| Compound | System | Method | Remark | Mean strain-clamped static permittivity, electronic plus ionic | Clamped static relative permittivity along a (long axis) | ε_b at fixed strain (static) | ε_33^S (static, polar axis c) |
|---|---|---|---|---|---|---|---|
| polar orthorhombic ZrO2 (space group 29) with a cation-site Ce fraction of 25% | relaxed lattice parameters and positions (zero stress), one Zr24Ce8O64 SQS, no configurational averaging | r2SCAN | the polar phase is strongly distorted | 35.1 | 25.7 | 33.1 | 46.4 |